Cl-covered Al(100) at a coverage of 18.9 Cl atoms/nm², starting from the clean surface, reaction 1/2 Cl2(g) → Cl(surface), A = 1.27 nm² per surface cell by RPBE//r2SCAN+rVV10 (remark: r2SCAN+rVV10 missed its lab check; a rebuilt layer, which a real surface needn't reach) -> mean reaction energy (from zero up to this coverage) -1.72 eV, mean reaction energy (from 12.6 per nm² up to this coverage) -1.32 eV
initially clean m-HfO2(-111) after O → 2 F exchange at 1.5 O sites per nm², reaction O(surface) + F2(g) → 2 F(surface) + 1/2 O2(g), A = 1.31 nm² per surface cell by RPBE//r2SCAN+rVV10 (remark: not checked against measurements) -> mean reaction energy (from zero up to this coverage) -4.90 eV
H-covered TiN(100) at a coverage of 11.2 H atoms/nm², starting from the clean surface, reaction H(g) → H(surface), A = 0.71 nm² per surface cell by r2SCAN+rVV10 (remark: not checked against measurements; a rebuilt layer, which a real surface needn't reach) -> mean reaction energy (from zero up to this coverage) -2.28 eV
fluorinated bixbyite In2O3(111) with a bridging F density of 3.4 nm⁻², after 2-for-1 replacement of 1.7 O nm⁻² by F, reaction O(surface) + 2 HF(g) → 2 F(surface) + H2O(g), A = 1.78 nm² per surface cell by r2SCAN+rVV10 (remark: not checked against measurements) -> mean reaction energy (from zero up to this coverage) -1.58 eV, mean reaction energy (from 1.1 per nm² up to this coverage) -1.62 eV
clean C(100)-(2×1) surface of diamond, with symmetric dimers, after uptake of 2.0 F atoms/nm², reaction F(g) → F(surface), A = 1.01 nm² per surface cell by r2SCAN+rVV10 (remark: this method missed its lab check on metals; r2SCAN+rVV10's magnetism here may be an artefact) -> mean reaction energy (from zero up to this coverage) -4.84 eV
initially bare CoSi2(111), ending in a Si-Co-Si trilayer, after adsorbing 0.9 F per nm², reaction F(g) → F(surface), A = 1.10 nm² per surface cell by RPBE//r2SCAN+rVV10 (remark: not checked against measurements) -> mean reaction energy (from zero up to this coverage) -4.43 eV
hydroxylated α-Al2O3(0001) with 15.3 × 10¹⁴ bridging OH cm⁻², after replacing 0.7 × 10¹⁴ OH cm⁻² by Br, reaction OH(surface) + HBr(g) → Br(surface) + H2O(g), A = 1.37 nm² per surface cell by RPBE//r2SCAN+rVV10 (remark: not checked against measurements) -> mean reaction energy (from zero up to this coverage) 0.31 eV
α-cristobalite SiO2(101) with 4.9 single silanols per nm², after adsorbing 3.7 HF per nm², reaction HF(g) → HF(surface, split or whole), 1.63 nm² cell by r2SCAN+rVV10 (remark: not checked against measurements) -> mean reaction energy (from zero up to this coverage) -0.94 eV, mean reaction energy (from 2.5 per nm² up to this coverage) -0.67 eV
4H-SiC(0001), with one H on each top Si atom, after adsorbing 2.0 HCl per nm², reaction HCl(g) → HCl(surface, split or whole), A = 0.98 nm² per surface cell by HSE06//r2SCAN+rVV10 (remark: r2SCAN+rVV10 missed its lab check on metals; a rebuilt layer, which a real surface needn't reach; on the hexagonally stacked one of this polytype's two terraces) -> mean reaction energy (from zero up to this coverage) -0.35 eV, mean reaction energy (from 1.0 per nm² up to this coverage) -1.36 eV
Cl-covered AlN(10-10) at a coverage of 2.2 Cl atoms/nm², starting from the clean surface, reaction Cl(g) → Cl(surface), A = 0.93 nm² per surface cell by r2SCAN+rVV10 (remark: not checked against measurements) -> mean reaction energy (from zero up to this coverage) -3.18 eV
initially bare Cu(110), after adsorbing 8.4 O per nm², reaction O(g) → O(surface), 0.72 nm² cell by r2SCAN+rVV10 (remark: this method missed its lab check; a rebuilt layer, which a real surface needn't reach) -> mean reaction energy (from zero up to this coverage) -4.92 eV
hydroxylated β-Ga2O3(010) (terminal OH: 5.8 nm⁻², bridging OH: 5.8 nm⁻²) after 5.8 OH → Br substitutions per nm², reaction OH(surface) + 1/2 Br2(g) → Br(surface) + 1/2 O2(g) + 1/2 H2(g), A = 1.37 nm² per surface cell by HSE06//r2SCAN+rVV10 (remark: not checked against measurements) -> mean reaction energy (from zero up to this coverage) 1.65 eV
N-covered Ni(100) at a coverage of 16.7 N atoms/nm², starting from the clean surface, reaction N(g) → N(surface), A = 0.96 nm² per surface cell by rev-vdW-DF2//r2SCAN+rVV10 (remark: r2SCAN+rVV10 missed its lab check; a rebuilt layer, which a real surface needn't reach; its electronic state is in doubt) -> mean reaction energy (from zero up to this coverage) -5.52 eV
initially bare monoclinic ZrO2(-111), after replacing 1.5 O per nm² by 2 Br each, reaction O(surface) + Br2(g) → 2 Br(surface) + 1/2 O2(g), 1.33 nm² cell by rev-vdW-DF2//r2SCAN+rVV10 (remark: not checked against measurements) -> mean reaction energy (from zero up to this coverage) -0.52 eV
Cl-covered Mo(110) at a coverage of 7.2 Cl atoms/nm², starting from the clean surface, reaction 1/2 Cl2(g) → Cl(surface), A = 0.84 nm² per surface cell by RPBE//r2SCAN+rVV10 (remark: r2SCAN+rVV10 missed its lab check) -> mean reaction energy (from zero up to this coverage) -2.38 eV, mean reaction energy (from 4.8 per nm² up to this coverage) -2.09 eV
rearranged hydroxyl-terminated (OH) hexagonal La2O3(0001) slab after HCl adsorption at 5.0 molecules nm⁻², reaction HCl(g) → HCl(surface, split or whole), A = 1.20 nm² per surface cell by RPBE//r2SCAN+rVV10 (remark: not checked against measurements; a rebuilt layer, which a real surface needn't reach) -> mean reaction energy (from zero up to this coverage) -1.33 eV, mean reaction energy (from 3.3 per nm² up to this coverage) -0.77 eV
initially bare NiAl(110), after adsorbing 17.3 O per nm², reaction O(g) → O(surface), 0.92 nm² cell by rev-vdW-DF2//r2SCAN+rVV10 (remark: r2SCAN+rVV10 missed its lab check; a rebuilt layer, which a real surface needn't reach; r2SCAN+rVV10's magnetism here may be an artefact) -> mean reaction energy (from zero up to this coverage) -7.15 eV
β-Si3N4(0001) with 6.0 NH2 and 6.0 NH per nm², after replacing 0.7 NH2 per nm² by Br, reaction NH2(surface) + HBr(g) → Br(surface) + NH3(g), 1.50 nm² cell by r2SCAN+rVV10 (remark: not checked against measurements) -> mean reaction energy (from zero up to this coverage) -0.42 eV
clean p(2×2)-reconstructed Si(100) surface with asymmetric (buckled) dimers after uptake of 5.1 Cl atoms/nm², reaction Cl(g) → Cl(surface), A = 1.18 nm² per surface cell by r2SCAN+rVV10 (remark: this method missed its lab check on metals) -> mean reaction energy (from zero up to this coverage) -4.15 eV
F-covered Ir(111) at a coverage of 7.9 F atoms/nm², starting from the clean surface, reaction 1/2 F2(g) → F(surface), A = 0.76 nm² per surface cell by RPBE//r2SCAN+rVV10 (remark: r2SCAN+rVV10 missed its lab check) -> mean reaction energy (from zero up to this coverage) -2.09 eV, mean reaction energy (from 5.2 per nm² up to this coverage) -2.02 eV
Si0.5Ge0.5(100)-(2×1) precovered with 1 ML Cl (one per dimer atom), after adsorptive uptake of 0.8 O/nm², reaction 1/2 O2(g) → O(surface), A = 1.23 nm² per surface cell by rev-vdW-DF2//r2SCAN+rVV10 (remark: r2SCAN+rVV10 missed its lab check on metals; a rebuilt layer, which a real surface needn't reach; one random arrangement of the alloy) -> mean reaction energy (from zero up to this coverage) -3.51 eV
initially bare RuAl(110), after adsorbing 8.0 H per nm², reaction H(g) → H(surface), 1.00 nm² cell by rev-vdW-DF2//r2SCAN+rVV10 (remark: r2SCAN+rVV10 missed its lab check; r2SCAN+rVV10's magnetism here may be an artefact) -> mean reaction energy (from zero up to this coverage) -3.14 eV
restructured amorphous InGaZnO4 bearing OH groups, of which 5.2 per nm² have been replaced with chlorine, reaction OH(surface) + HCl(g) → Cl(surface) + H2O(g), A = 1.16 nm² per surface cell by rev-vdW-DF2//r2SCAN+rVV10 (remark: not checked against measurements; a rebuilt layer, which a real surface needn't reach; one patch of a glass that a learned potential made) -> mean reaction energy (from zero up to this coverage) -0.48 eV, mean reaction energy (from 3.4 per nm² up to this coverage) -0.22 eV
initially bare Ru(0001), after adsorbing 7.9 N per nm², reaction N(g) → N(surface), 0.76 nm² cell by RPBE//r2SCAN+rVV10 (remark: r2SCAN+rVV10 missed its lab check) -> mean reaction energy (from zero up to this coverage) -5.27 eV
initially bare GaAs(110), after adsorbing 3.0 Cl per nm², reaction 1/2 Cl2(g) → Cl(surface), 1.35 nm² cell by r2SCAN+rVV10 (remark: this method missed its lab check on metals; a rebuilt layer, which a real surface needn't reach) -> mean reaction energy (from zero up to this coverage) -1.83 eV, mean reaction energy (from 1.5 per nm² up to this coverage) -1.96 eV
clean p(2×2)-reconstructed Ge(100) surface with asymmetric (buckled) dimers after uptake of 1.6 Cl atoms/nm², reaction Cl(g) → Cl(surface), A = 1.28 nm² per surface cell by HSE06//r2SCAN+rVV10 (remark: r2SCAN+rVV10 missed its lab check on metals) -> mean reaction energy (from zero up to this coverage) -3.41 eV
originally adsorbate-free (111) facet of bixbyite Y2O3 after an uptake of 3.1 HCl per nm², reaction HCl(g) → HCl(surface, split or whole), A = 1.94 nm² per surface cell by (RPA+rSE)@PBEsol//r2SCAN+rVV10 (remark: not checked against measurements; a rebuilt layer, which a real surface needn't reach; rSE may overbind here) -> mean reaction energy (from zero up to this coverage) -2.70 eV
initially bare Pt(111), after adsorbing 3.7 I per nm², reaction 1/2 I2(g) → I(surface), 0.80 nm² cell by rev-vdW-DF2//r2SCAN+rVV10 (remark: r2SCAN+rVV10 missed its lab check; r2SCAN+rVV10's magnetism here may be an artefact) -> mean reaction energy (from zero up to this coverage) -1.70 eV, mean reaction energy (from 1.2 per nm² up to this coverage) -1.63 eV